Relaxed structures from a DFT study of Si on As's site at the Al core of the 30° Shockley partial in AlAs (F-43m)

They can include metastable forms and reference structures, such as a clean host or a free molecule. Learned potentials proposed many of the starting structures, and made any amorphous part.

The defect in the dipole's cell (Al288As287Si, charge +2, net moment 1 μB), relaxed in r2SCAN:
576
Lattice="21.4726 -19.6914 0.9582 20.3661 19.6914 -0.876 0 0 16.0645" pbc="T T T"
As 12.512 9.41 -0.373
Al 14.847 10.225 -0.262
Al 28.766 10.238 -0.313
As 14.872 12.692 -0.252
As 17.217 6.14 -0.202
As 24.182 6.135 -0.161
Al 19.539 6.953 -0.166
Al 26.486 6.962 -0.21
As 19.511 9.411 -0.191
As 26.461 9.412 -0.229
Al 21.83 10.225 -0.182
As 21.831 12.683 -0.158
Al 17.204 13.512 -0.177
Al 24.145 13.5 -0.184
As 21.942 2.855 -0.075
Al 17.286 3.686 -0.13
Al 24.243 3.681 -0.09
As 17.264 15.977 -0.109
As 24.167 15.958 -0.116
Al 19.601 16.808 -0.072
Al 15.241 0.416 0.044
Al 28.978 0.46 0.048
As 12.996 -0.46 0.126
As 19.766 -0.415 0.059
As 26.712 -0.425 0.08
Al 22.072 0.402 0.052
Al 19.902 -2.87 0.173
Al 13.016 -2.922 0.278
Al 26.897 -2.882 0.256
As 29.336 -6.965 0.394
As 31.685 -3.616 0.4
Al 10.743 -6.304 0.459
Al 31.665 -6.113 0.484
As 10.778 -3.895 0.465
As 8.401 -7.014 0.588
Al 6.1 -2.902 0.701
Al 34.048 -2.847 0.775
As 6.146 -0.43 0.839
Al 3.908 0.443 0.937
As 41.243 -0.417 1.021
As 34.234 -0.376 1.109
Al 38.939 0.418 1.051
As 4.236 2.884 1.192
Al 6.597 3.682 1.264
Al 34.575 3.785 1.447
As 6.653 6.143 1.37
As 34.59 6.221 1.5
Al 8.999 6.925 1.555
Al 11.345 10.249 1.612
As 9.594 -0.614 1.75
As 11.441 2.816 1.663
As 32.257 3.046 1.683
As 13.707 6.135 1.711
Al 29.94 7.032 1.68
As 29.936 9.468 1.683
Al 13.764 3.676 1.787
As 27.655 6.16 1.795
Al 16.037 6.952 1.791
Al 23.019 6.952 1.847
As 16.021 9.412 1.758
As 22.99 9.407 1.824
Al 18.347 10.23 1.813
Al 25.302 10.225 1.788
As 18.361 12.692 1.834
As 25.296 12.678 1.809
As 18.46 2.861 1.902
As 25.408 2.86 1.928
Al 20.773 3.679 1.922
Al 27.691 3.71 1.873
As 20.706 6.134 1.852
Al 20.685 13.51 1.857
As 20.735 15.972 1.929
Al 23.056 16.804 1.917
Al 21.078 -15.984 2.143
As 16.312 -0.413 2.107
As 23.248 -0.425 2.073
As 30.118 -0.426 2.077
Al 11.786 0.403 2.053
Al 18.616 0.41 2.068
Al 25.539 0.408 2.067
Al 32.267 0.668 2.107
As 18.757 -16.815 2.17
As 21.143 -13.525 2.232
Al 23.469 -12.708 2.246
As 21.079 -3.692 2.19
Al 16.441 -2.869 2.212
Al 23.392 -2.88 2.202
Al 16.539 -12.673 2.291
As 16.533 -10.224 2.323
As 23.49 -10.247 2.279
Al 18.849 -9.414 2.279
Al 25.818 -9.438 2.327
As 18.823 -6.959 2.266
As 25.81 -6.974 2.304
Al 14.182 -6.159 2.346
Al 21.139 -6.148 2.254
As 14.141 -3.702 2.306
As 28.099 -3.695 2.297
Al 30.425 -2.872 2.35
Al 28.138 -6.163 2.378
Al 9.562 -3.014 2.39
As 30.494 -10.286 2.472
Al 11.893 -9.437 2.46
As 11.88 -6.994 2.492
As 32.838 -6.959 2.519
Al 7.238 -6.207 2.609
Al 35.182 -6.173 2.704
As 7.252 -3.757 2.66
Al 7.496 0.413 2.727
As 35.238 -3.703 2.769
Al 37.595 -2.893 2.868
As 2.831 -0.423 2.949
Al 0.54 0.422 2.989
As 37.813 -0.432 3.058
Al 35.542 0.417 3.091
As 7.818 2.822 3.259
As 35.684 2.879 3.408
Al 33.437 7.018 3.529
Al 10.188 3.586 3.604
As 10.181 6.07 3.592
As 12.512 9.409 3.643
Al 31.106 3.85 3.701
As 31.106 6.27 3.675
Al 12.51 6.932 3.696
Al 28.774 10.253 3.708
As 14.945 2.855 3.836
As 17.211 6.133 3.815
Al 26.491 6.971 3.807
As 19.511 9.411 3.825
As 26.468 9.423 3.789
Al 14.846 10.224 3.754
Al 21.831 10.23 3.834
As 14.869 12.693 3.765
Al 17.203 13.505 3.844
Al 24.159 13.512 3.832
As 21.948 2.859 3.943
As 28.869 2.88 3.87
Al 17.275 3.675 3.89
Al 24.248 3.685 3.929
As 24.188 6.139 3.857
Al 19.534 6.952 3.851
As 21.842 12.691 3.857
As 17.259 15.969 3.92
As 24.212 15.976 3.899
Al 19.593 16.801 3.95
As 22.221 -16.811 4.144
As 19.803 -0.418 4.074
As 26.692 -0.429 4.101
Al 15.086 0.409 4.081
Al 22.099 0.406 4.073
Al 28.963 0.42 4.074
Al 17.627 -15.975 4.196
Al 24.554 -15.984 4.163
Al 19.994 -12.697 4.248
As 17.61 -3.693 4.216
As 24.576 -3.699 4.23
Al 19.916 -2.872 4.19
As 12.749 -0.428 4.189
As 17.675 -13.517 4.282
As 24.626 -13.525 4.257
Al 26.96 -12.715 4.326
As 20.003 -10.238 4.284
As 26.993 -10.249 4.348
Al 15.379 -9.417 4.343
Al 22.325 -9.425 4.284
As 15.355 -6.968 4.337
As 22.307 -6.966 4.269
Al 24.63 -6.16 4.299
Al 17.665 -6.147 4.277
Al 12.957 -2.881 4.298
Al 26.894 -2.884 4.274
As 13.07 -10.24 4.435
As 29.34 -6.961 4.408
As 31.699 -3.617 4.407
Al 29.328 -9.441 4.456
Al 10.687 -6.141 4.484
Al 31.671 -6.116 4.498
As 10.643 -3.653 4.495
As 8.393 -6.99 4.608
Al 6.171 -2.9 4.713
Al 34.075 -2.889 4.774
As 6.428 -0.434 4.806
Al 4.086 0.412 4.924
As 34.384 -0.436 5.092
As 41.219 -0.426 5.056
Al 38.938 0.423 5.099
Al 32.243 0.674 5.089
As 4.264 2.868 5.198
Al 6.614 3.672 5.263
Al 34.596 3.784 5.439
As 6.662 6.136 5.374
As 34.597 6.22 5.513
Al 9.003 6.926 5.564
Al 11.345 10.25 5.628
As 11.396 2.787 5.704
As 32.29 3.022 5.661
As 13.694 6.116 5.731
Al 29.947 7.02 5.706
As 29.939 9.459 5.704
Al 13.74 3.651 5.813
As 27.658 6.157 5.81
Al 16.028 6.941 5.807
As 16.017 9.404 5.773
As 22.987 9.407 5.84
Al 18.345 10.224 5.829
Al 25.298 10.222 5.805
As 25.289 12.674 5.831
As 18.463 2.862 5.916
As 25.415 2.859 5.944
Al 20.775 3.681 5.936
Al 27.701 3.706 5.866
As 20.705 6.136 5.867
Al 23.018 6.953 5.861
As 18.362 12.687 5.851
Al 20.686 13.509 5.872
As 20.74 15.97 5.942
Al 23.061 16.808 5.922
As 16.329 -0.42 6.06
As 23.259 -0.422 6.106
As 30.261 -0.382 6.063
Al 18.625 0.41 6.053
Al 25.555 0.407 6.1
As 18.755 -16.81 6.19
Al 21.077 -15.979 6.162
As 21.143 -13.52 6.249
As 21.082 -3.69 6.212
Al 16.44 -2.874 6.211
Al 23.396 -2.878 6.221
Al 16.545 -12.672 6.306
Al 23.467 -12.699 6.263
As 16.535 -10.222 6.344
As 23.492 -10.239 6.295
Al 18.852 -9.413 6.298
Al 25.821 -9.43 6.345
As 18.824 -6.958 6.288
As 25.819 -6.965 6.32
Al 14.186 -6.165 6.345
Al 21.141 -6.147 6.273
As 14.142 -3.711 6.283
As 28.122 -3.68 6.307
Al 11.658 0.389 6.271
Al 11.893 -9.443 6.442
As 11.882 -7.001 6.437
Al 28.148 -6.152 6.393
Al 30.451 -2.844 6.352
As 30.495 -10.286 6.485
As 32.837 -6.957 6.537
Al 7.232 -6.215 6.639
Al 9.534 -3.01 6.628
Al 35.182 -6.177 6.726
As 7.228 -3.77 6.715
As 35.234 -3.705 6.796
Al 37.589 -2.887 6.893
As 2.865 -0.416 6.902
Al 7.363 0.437 6.95
Al 0.57 0.422 6.972
As 37.778 -0.421 7.092
Al 35.511 0.473 7.124
As 9.538 -0.605 7.251
As 7.778 2.856 7.295
As 35.68 2.911 7.428
Al 33.437 7.028 7.539
Al 10.164 3.604 7.634
As 10.172 6.082 7.61
Al 31.12 3.766 7.699
As 31.129 6.207 7.687
Al 12.506 6.934 7.712
As 12.511 9.41 7.658
Al 28.766 10.237 7.724
As 14.966 2.858 7.849
As 17.215 6.142 7.831
Al 26.486 6.961 7.82
As 19.509 9.412 7.843
As 26.461 9.411 7.804
Al 14.848 10.221 7.769
As 14.872 12.687 7.781
Al 24.143 13.501 7.85
As 28.865 2.892 7.884
Al 17.284 3.687 7.903
Al 24.245 3.682 7.94
As 24.182 6.135 7.872
Al 19.537 6.955 7.866
Al 21.828 10.227 7.851
As 21.83 12.685 7.876
Al 17.205 13.509 7.859
As 17.264 15.974 7.938
As 24.166 15.959 7.919
As 21.943 2.856 7.958
Al 19.603 16.806 7.966
As 19.768 -0.414 8.094
As 26.78 -0.419 8.11
Al 15.239 0.416 8.076
Al 22.076 0.403 8.09
Al 29.066 0.458 8.055
As 22.23 -16.81 8.155
Al 17.635 -15.969 8.219
Al 24.564 -15.986 8.169
As 17.593 -3.686 8.234
As 24.591 -3.691 8.244
Al 19.904 -2.869 8.206
As 12.994 -0.461 8.158
As 17.678 -13.512 8.3
As 24.63 -13.526 8.264
Al 19.997 -12.694 8.267
Al 26.966 -12.724 8.336
As 20.009 -10.236 8.3
Al 22.33 -9.422 8.302
As 22.315 -6.962 8.285
Al 24.638 -6.153 8.314
Al 17.654 -6.142 8.294
Al 13.015 -2.922 8.31
Al 26.913 -2.879 8.285
As 26.995 -10.255 8.362
As 13.051 -10.217 8.449
Al 15.37 -9.412 8.36
As 15.34 -6.959 8.356
As 29.338 -6.963 8.424
As 31.689 -3.615 8.426
Al 29.328 -9.445 8.472
Al 10.742 -6.304 8.492
Al 31.667 -6.115 8.518
As 10.777 -3.895 8.497
As 8.401 -7.015 8.623
Al 6.099 -2.901 8.735
Al 34.063 -2.898 8.806
As 6.145 -0.429 8.873
Al 3.906 0.443 8.974
As 34.351 -0.431 9.083
As 41.263 -0.42 9.061
Al 38.968 0.421 9.112
As 4.234 2.884 9.225
Al 6.596 3.681 9.297
As 6.651 6.141 9.402
Al 34.609 3.795 9.477
As 34.595 6.228 9.525
Al 8.998 6.923 9.587
Al 11.343 10.246 9.644
As 11.44 2.816 9.695
As 32.293 3.024 9.722
As 13.705 6.135 9.744
Al 29.953 7.009 9.704
As 29.942 9.45 9.713
As 9.594 -0.614 9.783
Al 32.355 0.634 9.826
Al 13.763 3.677 9.819
As 27.659 6.157 9.822
Al 16.036 6.953 9.824
As 16.018 9.414 9.793
Al 18.345 10.23 9.847
Al 25.3 10.224 9.819
As 25.295 12.678 9.842
As 18.458 2.862 9.934
Al 27.696 3.708 9.89
As 20.704 6.135 9.883
Al 23.017 6.953 9.878
As 22.989 9.408 9.856
As 18.358 12.692 9.871
Al 20.682 13.511 9.892
As 25.414 2.858 9.954
Al 20.772 3.68 9.953
As 20.733 15.971 9.968
Al 23.054 16.804 9.953
As 16.31 -0.414 10.139
As 23.272 -0.421 10.101
As 30.218 -0.412 10.145
Al 11.785 0.403 10.085
Al 18.613 0.41 10.099
Al 25.573 0.406 10.089
As 18.763 -16.81 10.208
Al 21.084 -15.981 10.178
As 21.085 -3.688 10.221
Al 16.44 -2.869 10.244
Al 23.4 -2.877 10.232
As 21.146 -13.522 10.265
Al 16.547 -12.67 10.323
Al 23.471 -12.706 10.278
As 23.493 -10.244 10.311
Al 18.852 -9.411 10.311
As 18.826 -6.957 10.298
As 25.815 -6.969 10.336
Al 21.143 -6.145 10.285
As 14.141 -3.704 10.337
As 28.113 -3.687 10.327
As 16.536 -10.221 10.354
Al 25.821 -9.435 10.359
Al 14.182 -6.161 10.378
Al 28.144 -6.16 10.41
Al 9.562 -3.014 10.423
Al 30.449 -2.887 10.397
As 30.492 -10.289 10.505
Al 11.894 -9.442 10.49
As 11.88 -6.998 10.523
As 32.833 -6.964 10.554
Al 7.237 -6.206 10.642
Al 35.179 -6.181 10.738
As 7.252 -3.756 10.693
As 35.224 -3.723 10.816
Al 7.496 0.413 10.761
Al 37.573 -2.888 10.907
As 2.829 -0.423 10.989
Al 0.538 0.42 11.036
As 37.791 -0.424 11.087
Al 35.521 0.458 11.162
As 7.818 2.822 11.291
As 35.697 2.915 11.446
Al 10.188 3.586 11.637
As 10.18 6.069 11.624
Al 33.442 7.012 11.561
Al 31.095 3.815 11.739
As 31.117 6.24 11.703
Al 12.509 6.932 11.729
As 12.51 9.409 11.676
Al 28.777 10.247 11.734
As 17.21 6.133 11.847
Al 26.492 6.97 11.834
As 26.469 9.421 11.818
Al 14.844 10.228 11.79
As 14.863 12.696 11.805
As 14.944 2.856 11.868
As 28.853 2.889 11.902
Al 17.274 3.676 11.922
As 24.189 6.138 11.886
Al 19.533 6.952 11.883
As 19.511 9.411 11.858
Al 21.831 10.23 11.866
As 21.841 12.69 11.89
Al 17.195 13.512 11.878
Al 24.159 13.512 11.864
As 24.213 15.975 11.932
As 21.948 2.858 11.971
Al 24.248 3.684 11.954
As 17.246 15.976 11.956
Al 19.581 16.803 11.985
As 19.805 -0.418 12.101
As 26.725 -0.428 12.128
Al 15.085 0.409 12.113
Al 22.102 0.405 12.095
Al 28.994 0.447 12.116
As 22.219 -16.812 12.182
Al 17.639 -15.96 12.235
Al 24.552 -15.986 12.198
As 17.611 -3.693 12.248
Al 19.917 -2.872 12.22
As 12.748 -0.428 12.221
As 17.681 -13.504 12.318
As 24.623 -13.527 12.29
Al 19.999 -12.69 12.282
As 20.006 -10.232 12.316
Al 22.328 -9.422 12.316
As 22.31 -6.962 12.301
Al 24.633 -6.157 12.331
Al 17.665 -6.148 12.308
As 24.582 -3.695 12.261
Al 12.957 -2.882 12.33
Al 26.903 -2.886 12.306
Al 26.957 -12.719 12.359
As 26.988 -10.254 12.38
Al 15.379 -9.419 12.376
As 15.355 -6.969 12.369
As 29.328 -6.974 12.442
As 31.677 -3.651 12.45
As 13.069 -10.245 12.465
Al 29.322 -9.45 12.489
Al 10.687 -6.144 12.515
Al 31.655 -6.132 12.535
As 10.644 -3.656 12.527
As 8.394 -6.994 12.636
Al 6.171 -2.899 12.745
Al 34.034 -2.848 12.803
As 6.429 -0.434 12.839
Si 34.254 -0.426 13.024
Al 4.087 0.411 12.96
As 41.193 -0.422 13.095
Al 38.899 0.416 13.145
As 4.264 2.867 13.232
Al 6.613 3.671 13.296
As 6.661 6.135 13.406
Al 34.593 3.785 13.491
Al 32.259 0.666 13.604
As 34.592 6.223 13.552
Al 9.002 6.924 13.597
As 11.397 2.787 13.737
As 32.262 3.058 13.736
Al 29.947 7.017 13.73
As 29.939 9.456 13.728
Al 11.344 10.25 13.662
Al 13.74 3.652 13.845
As 13.694 6.117 13.764
As 27.655 6.161 13.839
Al 16.028 6.942 13.84
As 16.016 9.405 13.806
Al 25.3 10.22 13.835
As 18.463 2.861 13.946
Al 27.686 3.713 13.907
As 20.706 6.134 13.897
Al 23.019 6.951 13.892
As 22.988 9.406 13.871
Al 18.344 10.226 13.861
As 18.361 12.688 13.881
As 25.291 12.672 13.862
Al 20.685 13.509 13.903
As 25.406 2.859 13.972
Al 20.776 3.679 13.966
As 20.739 15.971 13.971
Al 23.06 16.808 13.953
As 16.329 -0.42 14.091
As 23.252 -0.424 14.127
Al 18.626 0.409 14.081
Al 25.546 0.406 14.117
As 18.748 -16.814 14.23
Al 21.07 -15.981 14.199
As 21.08 -3.691 14.243
Al 16.44 -2.875 14.243
As 30.177 -0.399 14.158
As 21.14 -13.522 14.283
Al 16.542 -12.671 14.342
Al 23.464 -12.701 14.297
As 23.489 -10.241 14.328
Al 18.851 -9.412 14.331
As 18.823 -6.958 14.32
Al 21.14 -6.148 14.305
As 14.142 -3.711 14.315
As 28.109 -3.687 14.347
Al 23.395 -2.88 14.251
Al 11.659 0.389 14.303
As 16.534 -10.221 14.378
Al 25.818 -9.434 14.378
As 25.813 -6.969 14.354
Al 14.186 -6.166 14.377
Al 28.141 -6.159 14.428
Al 30.44 -2.866 14.397
As 30.494 -10.288 14.518
Al 11.894 -9.445 14.473
As 11.882 -7.003 14.469
As 32.834 -6.961 14.572
Al 7.233 -6.217 14.668
As 7.23 -3.772 14.746
Al 9.536 -3.011 14.66
Al 35.174 -6.159 14.764
As 35.21 -3.691 14.83
Al 37.559 -2.874 14.924
As 2.859 -0.416 14.933
Al 0.561 0.42 15.002
Al 7.366 0.437 14.982
As 37.684 -0.405 15.125
Al 35.366 0.471 15.107
As 9.54 -0.606 15.282
As 7.78 2.856 15.328
As 35.663 2.904 15.477
As 10.172 6.082 15.643
Al 33.432 7.03 15.58
Al 10.165 3.604 15.667
As 31.112 6.24 15.728
Al 12.507 6.934 15.746
Al 31.085 3.808 15.76
As 14.968 2.857 15.881
As 28.839 2.899 15.921
As 22.229 -16.813 16.187
Al 24.562 -15.987 16.202
Al 17.615 -15.973 16.253
As 17.672 -13.516 16.334
As 24.629 -13.527 16.297
Al 19.991 -12.697 16.299
As 20.005 -10.239 16.333
Al 22.326 -9.426 16.334
As 22.309 -6.967 16.318
Al 24.631 -6.158 16.348
Al 17.654 -6.143 16.326
As 17.592 -3.686 16.266
As 24.579 -3.697 16.278
Al 26.965 -12.725 16.368
As 26.993 -10.257 16.394
Al 15.368 -9.411 16.393
As 15.339 -6.958 16.389
As 13.05 -10.215 16.484
Al 29.327 -9.446 16.504
